monoclinic hafnium oxide (P2<sub>1</sub>/c), substitutional Ni impurity at the Hf site, charge -2, 2 unpaired electrons by HSE → distance from Ni to O (the 4th nearest O) 2.18 Å, stretching force constant between Ni and O (the 4th nearest O) -0.2 eV/Å², distance from Ni to O (the 5th nearest O) 2.24 Å, stretching force constant between Ni and O (the 5th nearest O) -1.2 eV/Å², distance from Ni to O (the 6th nearest O) 2.28 Å, stretching force constant between Ni and O (the 6th nearest O) -1.2 eV/Å²
α-quartz silica (P3<sub>2</sub>21), K in an interstitial position paired with a substitutional Sn impurity at the Si site, charge +1, atom: K with 8 O at 2.43 to 2.97 Å and 4 Si at 2.96 to 3.10 Å, part of the defect by r2SCAN ΔSCF (remark: such values missed their lab check, which had only other elements) → core-level K 2p binding-energy shift (relative to interstitial K at charge +1) -0.15 eV, initial-state part of the K 2p shift (relative to interstitial K at charge +1) -0.11 eV, final-state (screening) part of the K 2p shift (relative to interstitial K at charge +1) -0.04 eV